DFT results

## hexagonal GaN, Sn_Ga–Ca_Ga pair, charge +1, spin 1/2, about C1 symmetry, nucleus: Ga with 4 N at 1.92 to 1.96 Å, 1.96 Å from the atom with the most spin
HSE06 results
remark: the isotropic part lacks core polarization
gallium-69 contact hyperfine constant: -96.1 MHz
axial hyperfine coupling constant b of ⁶⁹Ga (with A∥ = a + 2b): 1.32 MHz

## zinc-blende GaAs [F4̄3m, #216], Ga_As–Ga_As pair, charge -1, spin 1/2, about C1 symmetry, nucleus: Ga with 4 Ga at 2.37 to 2.53 Å, part of the defect, 3.59 Å from the atom with the most spin
DD-PBE0 on HSE06 geometries results
remark: sensitive to the k-mesh; rough, as it's sensitive to the k-mesh; the isotropic part lacks core polarization
gallium-69 contact hyperfine constant: 0.51 MHz
axial hyperfine coupling constant b of ⁶⁹Ga (with A∥ = a + 2b): 6.92 MHz